Computed values

Within r2SCAN+rVV10, a neutral Rb-site vacancy (10-fold site) in RbSO2H [C2/m] (relative to the pure elements, supercell of 40 atoms) (remark: doubtful: the cell isn't fully relaxed) is found to have an E_form of 5.15 eV.
A neutral Li-site vacancy in LiLuTe2 [P-3m1] (relative to the pure elements, supercell of 36 atoms) was studied in r2SCAN+rVV10, where its E_form equals 2.31 eV.
Within LDA, a neutral Ga-on-Sn antisite in CuGaSnSe4 [I-4] (relative to the pure elements, supercell of 35 atoms) (remark: doubtful: it includes the strain energy of another functional's geometry) is found to have an E_form of -0.04 eV.
A neutral Rh-site vacancy (9-fold site) in HfRhSn [P-62c] (relative to the pure elements, supercell of 36 atoms) was studied in PBEsol, where its E_form equals 1.97 eV.
Within rev-vdW-DF2, a neutral Ru-on-Mo antisite in WMo2Ru5 [Fmm2] (relative to the pure elements, supercell of 32 atoms) (remark: doubtful: it includes the strain energy of another functional's geometry) is found to have an E_form of -0.18 eV.
A neutral O-site vacancy (site 1 of 3) in Sr2LaTaO6 [P21/c] (relative to the pure elements, supercell of 40 atoms) was studied in PBEsol, where its E_form equals 6.59 eV.
A neutral H interstitial in Ti2VO6 [P42/mnm] (relative to the pure elements, supercell of 36 atoms) was studied in LDA (remark: doubtful: it includes the strain energy of another functional's geometry), where its E_form equals 0.71 eV.
A neutral Al-on-Ir antisite in Ir2Cu3Al5 [C2/m] (relative to the pure elements, supercell of 30 atoms) was studied in r2SCAN+D3(BJ), where its E_form equals 1.68 eV.